According to DD-PBE0 on HSE06 geometries, N on O's site next to N on O's site in rutile GeO2 (P42/mnm) (charge +1, spin 1/2, about C1 symmetry, nucleus: Ge with 4 O at 1.78 to 1.91 Å and 2 N at 1.92 Å, 1.92 Å from the atom with the most spin) (remark: this charge is never the stable one; the isotropic part lacks core polarization) has a ⁷³Ge Fermi contact hyperfine interaction of 15.6 MHz and an anisotropic ⁷³Ge hyperfine coupling constant b (A∥ = a + 2b) of -0.68 MHz.

At the DD-PBE0 on HSE06 geometries level, Cd on Ge's site in diamond-cubic Ge (Fd-3m) (at the measured lattice, charge 0, spin 1, about C3v symmetry, nucleus: Ge with 4 Ge at 2.41 to 2.45 Å, 2.41 Å from the atom with the most spin, mean of 3 alike) (remark: probably depends on the cell's size; sensitive to the k-mesh; the isotropic part lacks core polarization) shows a ⁷³Ge Fermi contact hyperfine interaction of 0.80 MHz and an anisotropic ⁷³Ge hyperfine coupling constant b (A∥ = a + 2b) of -0.27 MHz.